Computed values

Cu (Fm-3m), Ar interstitial migration, at rest Ar takes a site of Cu and pushes that atom out, at the highest saddle for diffusion in three dimensions, Ar next to 7 Cu | r2SCAN | d_min(Ar-Cu): 2.15 Å | shortest distance from Ar to any Cu site of the undistorted host lattice: 1.47 Å | site-to-site distance d for the Ar jump: 1.08 Å